ZrHfSe10 (Amm2) / rVV10 / average volume per atom 27.0 Å^3/atom
ZnTe (P63mc), +2% biaxial strain in the (0001) plane / bond-order (force field) / strain energy 6.278 meV atom⁻¹ / mean in-plane stress σ_∥ (positive = tensile) 1.749 GPa
Ca2MoAgO6 (C2/m) / DFT-PBEsol / density of states within about 0.2 eV of the Fermi energy 0.358 states/eV per atom
C4H21NO6 (P2_1/m), under an applied pressure of 2 GPa / optB88-vdW / electron effective mass m* 0.89 mₑ
C4H16Cl6N2Pt (Immm), -2.4% uniaxial strain along [100], other dimensions held / r²SCAN+rVV10 (remark: doubtful) / directionally averaged hole effective mass (harmonic mean) 4.635 mₑ
Hf2Zr2NbS10 (P3m1), at 1 GPa / HSE06+D3(BJ) / density of states within about 0.4 eV of the Fermi energy 0.132 states/eV per atom
Al5GaP4N2 (Cm) / PET-OMAD-S+D3(BJ) (machine-learned potential) / K_0 107 GPa
AsGa3N4 (Pmm2) / DFT-r2SCAN / mass density 5.666 g/cm3 / average nearest-neighbour interatomic distance 1.967 angstrom / unit-cell edge length a 3.210 angstrom / lattice parameter b 6.751 angstrom / lattice parameter c 4.599 angstrom / average distance from the As site to its 4 nearest neighbors 2.161 angstrom
PbFeBe4 (F-43m) / LAK / average volume per atom 11.0 Å^3/atom
In2ScS4 (R-3m) / rev-vdW-DF2 / average volume per atom 24.2 Å^3/atom
Co2Pd2Pt (I4mm) / DFT-PBEsol / K_0 230 GPa
WGd2O6 (I-42m) / CHGNet 0.3.0 (machine-learned potential) / C44 3.58 GPa / Poisson's ratio (Voigt–Reuss–Hill average) 0.430
NbFeSr2O6 (C2/m) / DFT-PBEsol (remark: not the ground state) / density of states within about 0.2 eV of the Fermi energy 0.173 states/eV per atom / spin polarization near the Fermi level 16.52 % / largest single-site spin moment (m_max) 3.840 μ_B
Al4SrBaGe4 (Cmmm), +3% [100]/[001] shear strain / DFT-PBEsol (remark: doubtful) / strain energy 1.087 meV atom⁻¹
chalcopyrite SnZnP2, under biaxial strain of +2% in the (110) plane / DFT-PBEsol / theoretical minimum direct energy gap 0.507 eV; vs experiment: unstrained SnZnP2 (I-42d): band gap 1.66 eV
BiLu5Se4 (Immm) / DFT-r2SCAN / density of states within about 0.2 eV of the Fermi energy 0.416 states/eV per atom / polycrystalline shear modulus in the Voigt-Reuss-Hill approximation 33.83 GPa / E_Hill 89.30 GPa / Poisson's ratio (Voigt–Reuss–Hill average) 0.320 / longitudinal wave velocity of the polycrystalline aggregate 3.602 km/s / transverse elastic wave velocity in the polycrystal 1.853 km/s